- fluorinated monoclinic HfO2(-111), with 18.3 F per nm², reaction Hf(Me2amd)* + 3 F* → Hf vacancy + HfF3(Me2amd)(g) (Me2amd = N,N'-dimethylacetamidinate) at a top Hf atom (originally bonded to 6 F; already out on the surface, 6.3 Å from its lattice site), in a rebuilt form of the surface, 1.31 nm² cell: r2SCAN+rVV10 (remark: not checked against measurements; the surface has many rebuilt forms, and lower ones may exist; the surface is metastable, as it has a lower form) desorption energy of the volatile etch product 2.83 eV
- six-coordinate site of α-AlF3(01-12), reaction Al(dmae)3* → Al vacancy + Al(dmae)3(g) (dmae = 2-dimethylaminoethoxide) at a top Al atom (originally bonded to 6 F), surface unit cell of 1.92 nm²: rev-vdW-DF2//r2SCAN+rVV10 (remark: not checked against measurements; a state may be metastable) desorption energy of the volatile etch product 5.34 eV
- CuCl surface with (110) orientation, reaction Cu(CO)2* + Cl* → Cu vacancy + CuCl(CO)2(g) at a top Cu atom (originally bonded to 3 Cl), surface unit cell of 1.60 nm²: r2SCAN+rVV10 (remark: not checked against measurements; a state may be metastable; the whole slab distorted, so it may not be the real surface) desorption energy of the volatile etch product 1.80 eV
- fluorinated α-Al2O3(0001), with 10.2 F per nm², reaction Al(OH)3* → Al vacancy + Al(OH)3(g) at a top Al atom (originally bonded to 3 F and 3 O), in a rebuilt form of the surface, 1.37 nm² cell: r2SCAN+rVV10 (remark: not checked against measurements; a state may be metastable; the surface has many rebuilt forms, and lower ones may exist) desorption energy of the volatile etch product 6.35 eV
- sixfold-coordinated site on GaF3(01-12), reaction Ga(Me2amd)* + 2 F* → Ga vacancy + GaF2(Me2amd)(g) (Me2amd = N,N'-dimethylacetamidinate) at a top Ga atom (originally bonded to 6 F), surface unit cell of 2.01 nm²: ωB97M-V//r2SCAN+rVV10 (remark: not checked against measurements) desorption energy of the volatile etch product 5.28 eV